First-principles data

compound	symmetry	case	theory	computed E_gap [eV]
Ti₄C₅	I4/m, no. 87	-	HSE06	0.00
Cd₃PbTe₄	Pmm2, no. 25	on the lattice of Cd3HgTe4	HSE06	1.61
In₂AlGaAs₂Sb₂	Pm, no. 6	-	r2SCAN+D4	0.26
MgCd₇SSe₇	P3m1, no. 156	-1.5% biaxial strain in the (0001) plane, other dimensions held	DD-PBE0	1.84
AsSeI	P3m1	-	LDA	1.15
TiFeTe	F4̄3m, no. 216	-	HSE06	2.07
LiYNiSi	F4̄3m, no. 216	-	r2SCAN50	2.36
SrAg₃Ga₂	P6/mmm, no. 191	-	PBEsol	0.00
CaTl2Br4	C2/m	-	r2SCAN	3.67
Pb₃W₂N₆	I4/mmm, no. 139	on the lattice of Ca3W2N6	HSE06	0.00
NaTlTe₂	R3̄m, no. 166	-	N12-SX	0.00
BiSbSSe₂	P3m1, no. 156	on the lattice of InSbSSe2	GW (G0W0@r2SCAN)	0.31
CaYIrRh3	R3m	+1.2% shear strain between [0001] and [1-100]	mBEEF	0.00
Zr₄IrCu	Cmmm, no. 65	-	HSE06	0.00
La₂Ni₃PdAs₄	C222, no. 21	-	PBEsol+DMFT	0.00
Au₂CdGeSe₂Te₂	Fmm2, no. 42	-	LDA	0.00